DFT results

FeIn2Se4 (I-42m, no. 121) by PBEsol+DMFT → largest long-lived d-shell local moment in the paramagnetic state 3.386 μB, largest instantaneous d-shell magnetic moment 3.453 μB
SnC (R-3m, no. 166) by r2SCAN meta-GGA → volume 17 Å^3/atom
(110) Nb4Mn5Al surface (P4/mmm, no. 123), film 8.6 angstroms in thickness by DFT (PBEsol) → WF 4.5 eV
(010) V2Ti2O7 surface (C2/m, no. 12), film 12.8 angstroms in thickness by PET-OMat-S (machine-learned potential) → surface energy 1.0 J/m^2
Ba4Sr8MgIn3 (I4mm) by DFT (PBEsol) → vL (polycrystal) 2.769 km/s, S-wave velocity of the polycrystalline material 1.606 km/s, elastic-constant Debye temperature TD 149.8 K
MgSc2Au4In, thin film exposing the (11-20) face, ~12 Å thick ({110} of the parent cubic lattice), outermost In replaced by Al by HSE06 hybrid DFT → density of electronic states g(E) within roughly 0.2 eV on either side of the Fermi level 0.403 states/eV per atom
AgCrTiS4 (P2/m, no. 10), V(Ti)⁰, supercell of 28 atoms by r2SCAN meta-GGA → total spin moment ms of the cell 10.01 μB, largest single-site spin moment (m_max) 2.817 μB
RhCr3S6 (R-3), Zn substituting for Cr (site 2 of 2), 1 in 9 by DFT (PBEsol) → a-axis length 5.806 Å, c 16.44 Å, avg. dopant–NN distance (6 neighbors) 2.455 Å, relative variation of the volume per atom 0.479 %
ordered Hg0.4Zn0.6S0.8Se0.2 (Cm, no. 8) by r2SCAN meta-GGA → calculated largest energy gap near the Fermi level 1.047 eV, calculated energy separation between the highest filled and lowest empty states 1.047 eV
AgSn2Sb3 (Cc, no. 9) by r2SCAN meta-GGA → a-axis length 7.930 Å, unit cell dimension b 13.79 Å, c 7.939 Å
SrAu2ZnGa (F222) by r2SCAN meta-GGA → calculated electronic band gap 0.0 eV
ordered AgAlS0.5Te1.5 (C2, no. 5) by OFR2 → harmonic mean of the directional hole effective masses 0.325 mₑ
(311) CmO2 surface (Fm-3m, no. 225), film 9.7 angstroms in thickness by PBEsol+SOC (remark: doubtful) → WF 4.6 eV
Mg2FeTaO6 (R3), Cl substituting for O (site 1 of 2), 16.7% Cl by r2SCAN+rVV10 (remark: not the ground state) → calculated largest energy gap near the Fermi level 1.573 eV, calculated energy separation between the highest filled and lowest empty states 1.142 eV
V2Al3 (C2/m, no. 12), Al(V)⁰, supercell of 30 atoms by r2SCAN meta-GGA → mean radial displacement of the defect's first coordination shell (positive outward) 0.040 Å, largest atomic shift in the host crystal 0.184 Å
(11-20) KZnP surface (P6_3/mmc, no. 194), film 6.1 angstroms in thickness by HSE06 hybrid DFT → ionization potential (IP) 4.4 eV